Q: What does r2SCAN with semicore states give for a Zn atom (bonded to 4 O at 1.94 to 2.16 Å) in a-InGaZnO (In:Ga:Zn = 1:1:2) (defect-free, melt-quenched sample 4) (remark: such values missed their lab check; a learned potential made the glass)?
A: The C_Q(⁶⁷Zn) is 22.7 MHz.

Q: What does DD-RSH-CAM give for interstitial W in monoclinic ZrO2 (P21/c) (remark: a lower state may be missing; a further charge may be stable; this method missed its lab check)?
A: The maximum stable charge state is 6 e and the lowest stable charge state is 0.00 e.

Q: What does r²SCAN give for an O atom (bonded to 1 In and 3 Zn; to 1 Ga and 3 Zn without the defect; 3.41 Å from the defect) at interstitial H (charge -1; as a hydroxyl; nearest metals Ga at 2.2 Å, Zn at 2.3 Å, Ga at 2.7 Å, Ga at 2.7 Å and In at 3.0 Å) in amorphous form of InGaZnO$_4$ (remark: not checked against measurements; a learned potential made the glass; metals trap two of the electrons, and in HSE06 such forms are almost never as stable as charge +1; without the cell's charged background, about 0.2 eV higher per unit of positive charge; with the core hole its sign may differ)?
A: The O 1s binding energy shift in the initial-state approximation, relative to the O mean in the pristine film is -0.74 eV and the change in the atom's initial-state O 1s binding energy on introducing the defect is -1.34 eV.

Q: What does r2SCAN+rVV10 give for isolated Bi atom on defective free-standing ML 1T-ZrS$_2$ (one V_S, upper S sublayer) (at its adsorption site for approach from above) (remark: this method missed its lab check)?
A: The height relative to the layer mid-plane (negative below) is 2.16 Å.

Q: What does RPBE on rescaled r2SCAN geometries give for a substrate-free layer, 3.08 nm thick, parallel to the (111) plane of Rh (Fm$\bar{3}$m) (number of atomic layers N = 14) (remark: this method missed its lab check on elements' work functions)?
A: The work function is 4.96 eV.

Task: estimate the LAK on r2SCAN geometries result for an O atom (bonded to 3 In and 1 Zn; 2.81 Å from the defect) at an O vacancy (charge 0; the missing O was bonded to 3 In and 1 Zn; nearest metals Zn at 1.8 Å, In at 2.0 Å, In at 2.5 Å, In at 2.7 Å and Zn at 2.8 Å) in amorphous In-Zn mixed oxide with a molar In-to-Zn ratio of 1:1 (remark: such values missed their lab check; a learned potential made the glass).
Answer: C_Q (e²qQ/h) of ¹⁷O 2.95 MHz

Q: What does optB88-vdW//rev-vdW-DF2 give for PtCl2(CO)2* decomposition to PtCl2(CO)* + CO* on an Si-terminated PtSi(011) slab with axes labelled so that b < a < c (remark: this method puts whole depositions too far uphill; a pose with a barely broken bond is lower)?
A: The reaction energy relative to isolated adsorbed species, without coadsorbate interactions is -0.46 eV.

Task: estimate the PBEsol result for Sr-substituted polar orthorhombic HfO$_2$ with Sr on 3.12% of cation sites and 1.56% of the O sites vacant to compensate it ((001) film, +1% biaxial strain, Hf$_{31}$SrO$_{63}$ SQS cell, single domain, axis 1 = long axis, axis 3 ∥ P (fluorite reference)) (remark: not checked against measurements).
Answer: C$_{44}$ 85 GPa, C$_{55}$ 76 GPa and C$_{66}$ 110 GPa

Q: What does r2SCAN+rVV10 on rescaled rev-vdW-DF2 geometries give for inward diffusion of F at the Al-terminated γ-TiAl(110) surface (indices of the four-atom cell, 1.5 F atoms/nm², from its most stable site on the surface to that up to 2.15 Å deep) (remark: not checked against measurements; the slab may have a lower magnetic state)?
A: The overall activation energy (no ZPE) is 2.72 eV.

Task: estimate the RPBE ΔSCF on r2SCAN+rVV10 geometries result for a surface Ru atom (bonded to 6 Al and 4 Ru, and to N of the adsorbate; 0.2 Å above the adsorbate-free surface's top heavy atom; one of 2 alike) beside intact adsorbed NH2 on clean RuAl(110) surface (coverage 1.00 × 10¹⁴ cm⁻²) (remark: its lab check passed, but had no case like this).
Answer: Ru 3d5/2 core-level shift with respect to the substrate line 0.34 eV

Q: What does r2SCAN on r2SCAN+rVV10 geometries give for a surface F atom (bonded to Si, and to Hf of the adsorbate; level with the adsorbate-free surface's top heavy atom; one of 2 alike) beside reacted HfCl4 (split into Cl3FHf (with F from the slab, on F) and Cl (on Si)) on Si(100)-(2×1), with one F on each dimer atom (coverage 0.85 per nm²) (remark: other products may be lower)?
A: The atoms-in-molecules (AIM) charge on F in the ground state is -0.87 e, the Q$_{Bader}$ of F (final state, incl. core-hole charge) is -0.09 e and the spread of initial-state F 1s binding-energy shifts over like sites (maximum minus minimum) is 0.11 eV.

Q: What does HSE06-D3(BJ)//r2SCAN+rVV10 give for the etch step (*N)2Si(OH)2 + H2O(g) → (*N)Si(OH)3 + *NH (H2O breaking the Si-N back bond; once the site has reacted with 1 H2O; the site also has a dative bond to *NH2) on β-Si$_3$N$_4$(0001) with a NH$_2$ coverage of 6.0 nm⁻² and a NH coverage of 6.0 nm⁻² (1.50 nm^2 surface supercell) (remark: r2SCAN+rVV10 missed its lab check on barriers; a higher saddle may lie on the way; a lower path may exist; other bonds change too)?
A: The reverse activation energy is 1.91 eV.